Calculated properties

Task: estimate the r²SCAN result for IrLaO$_{6}$Rb$_{3}$ (No. 5).
Answer: net magnetic moment μ 0.00 μ_B/atom

Task: estimate the r²SCAN+rVV10 result for Bi$_{6}$N$_{8}$O$_{32}$TcTh (No. 8) (remark: the magnetic order is undecided).
Answer: net magnetic moment μ 0.10 μ_B/atom

Task: estimate the r²SCAN result for In$_{6}$O$_{8}$RuSi$_{2}$ (No. 225).
Answer: net magnetic moment μ 0.00 μ_B/atom

Q: What does r²SCAN+rVV10 give for Hg$_{2}$MgTe$_{3}$ (No. 9)?
A: The net magnetic moment μ is 0.00 μ_B/atom.